First-principles data

[PBEsol] Na3AlGeSe [Cc], neutral Se interstitial, 24-atom cell, from the pure elements: formation enthalpy = -1.4 eV
[SevenNet-l3i5 (machine-learned potential)] Al1 Re2 [I4/mmm, No. 139], neutral vacancy on the Re sublattice, Al-rich case, periodic cell with 27 atoms: formation enthalpy = 1.5 eV